Simulation summary

Q: What does r2SCAN-D4/SMD//B3LYP-D4 give for the wet-etch step in which OH⁻, with N(CH<sub>3</sub>)<sub>4</sub>⁺ present, breaks the Si-Si bond of Si(OH)-Si at a corner of a ten-atom silicon cluster terminated by H (cluster model of the (111) Si face), in aqueous solution (with 3 extra waters treated explicitly, 1 mol L⁻¹ preassembled etchant, direct pathway involving no adduct) (remark: this method missed its lab check; a lower path may exist)?
A: The free energy of activation ΔG<sub>act</sub> (25 °C, max. rise from reactants or any prior minimum) is 67.9 kJ/mol and the log10 of the pseudo-first-order Eyring rate constant per bond in s⁻¹ at 25 °C and 1 mol/L preassociated etchant is 0.9.

Q: What does DLPNO-CCSD(T)/CBS//B3LYP-D4 plus ωB97M-V/SMD solvation give for the solution-phase oxidation by HO<sub>2</sub>⁻ of the Si–Ge linkage in Si(GeH<sub>3</sub>)(OH)<sub>2</sub>–GeH<sub>3</sub> (a cluster mimicking SiGe, with water as solvent) (without extra explicit H₂O, c(etchant) = 1 mol/L, stepwise oxidation route) (remark: this method missed its lab check; with so few waters the barrier may be far off; ωB97M-V's barriers for Ge and SiGe are far above those from measured etch rates)?
A: The free energy of activation ΔG<sub>act</sub> (25 °C, max. rise from reactants or any prior minimum) is 36.4 kJ/mol and the common logarithm of the transition-state theory (TST) rate per bond per second in 1 molar etchant at 25 °C is 6.4.

Q: What does r2SCAN-D4/SMD//B3LYP-D4 give for the aqueous Si-N bond scission in Si(OSiH<sub>3</sub>)(NH<sub>2</sub>)<sub>2</sub>-NHSiH<sub>3</sub>, a silicon oxynitride cluster, by 2 HF (3 additional explicit water molecules, 1 M preassociated etchant, alternative associative pathway, not the lowest path found) (remark: this method missed its lab check; ωB97M-V's Si-N barriers are far below those from measured etch rates)?
A: The free energy of activation ΔG<sub>act</sub> (25 °C, max. rise from reactants or any prior minimum) is 50.3 kJ/mol.

Q: What does r2SCAN-D4/SMD//B3LYP-D4 give for reaction of Sn(OH)<sub>3</sub>-OIn(OH)<sub>2</sub>(H<sub>2</sub>O) with H<sub>3</sub>PO<sub>4</sub> in water breaking the Sn-O bond (cluster model of an In, Ga, Zn or Sn oxide such as IGZO or ITO) (3 further explicit waters, etchant at 1 mol/L, a second alternative to the lowest path found, a path on which the metal first binds the new group) (remark: this method missed its lab check; rough, as a constrained structure stands in for a saddle; the metal has fewer neighbors than in many solids, so may react far more easily than its film; the metal may hold too few waters; ωB97M-V's barriers on metals are below measured ones; forms with a further bridge, which can be much lower, were left out)?
A: The free energy of activation ΔG<sub>act</sub> (25 °C, max. rise from reactants or any prior minimum) is 61.6 kJ/mol.

Q: What does LC-ωPBE-D3(BJ)/SMD//B3LYP-D4 give for attack of two HF on the Si–O bond of Si(OH)<sub>3</sub>-OB(OH)<sub>2</sub> (borosilicate glass cluster model) in water (associative reaction path, 1 M etchant as a preformed complex, 3 added explicit waters) (remark: this method missed its lab check)?
A: The free energy of activation ΔG<sub>act</sub> (25 °C, max. rise from reactants or any prior minimum) is 59.4 kJ/mol and the log10 of the pseudo-first-order Eyring rate constant per bond in s⁻¹ at 25 °C and 1 mol/L preassociated etchant is 2.4.

Task: estimate the LC-ωPBE-D3(BJ)/SMD//B3LYP-D4 result for the aqueous cleavage of the Mo-O bond of MoO2(OH)-OMoO2OH (a cluster model of MoO3) by H3PO4 (4 further explicit waters, etchant at 1 mol/L, a path on which the metal first binds the new group) (remark: this method missed its lab check; the metal has fewer neighbors than in many solids, so may react far more easily than its film; the metal may hold too few waters; ωB97M-V's barriers on metals are below measured ones; forms with a further bridge, which can be much lower, were left out).
Answer: free energy of activation ΔG<sub>act</sub> (25 °C, max. rise from reactants or any prior minimum) 43.2 kJ/mol and common logarithm of the transition-state theory (TST) rate per bond per second in 1 molar etchant at 25 °C 5.2

Task: estimate the r2SCAN-D4/SMD//B3LYP-D4 result for the aqueous cleavage of the Si-N bond of SiF3-NHBH2 (a cluster model of SiBN) by H3PO4 (3 further explicit waters, etchant at 1 mol/L, associative path) (remark: this method missed its lab check; ωB97M-V's Si-N barriers are far below those from measured etch rates).
Answer: free energy of activation ΔG<sub>act</sub> (25 °C, max. rise from reactants or any prior minimum) 50.1 kJ/mol and common logarithm of the transition-state theory (TST) rate per bond per second in 1 molar etchant at 25 °C 4.0

Q: What does ωB97M-V/SMD//B3LYP-D4 give for the aqueous cleavage of the Si-Ge bond of Si(OH)2-Ge on an edge of a ten-atom cage cut from silicon and capped with H, as on a (100) face, with Si elsewhere (a cluster model of SiGe) by OH⁻ (3 further explicit waters, etchant at 1 mol/L, associative path) (remark: this method missed its lab check; ωB97M-V's barriers for Ge and SiGe are far above those from measured etch rates)?
A: The free energy of activation ΔG<sub>act</sub> (25 °C, max. rise from reactants or any prior minimum) is 60.4 kJ/mol, the common logarithm of the transition-state theory (TST) rate per bond per second in 1 molar etchant at 25 °C is 2.2 and the log_10 of the per-bond second-order Eyring rate constant (M⁻¹ s⁻¹) at 25 °C in the dilute limit is 6.6.